First-principles data

compound & space group & functional & maximum spin magnetic moment on a single atom [μB] \\
\hline
GdSbSO2 & Cm & r2SCAN & 6.752 \\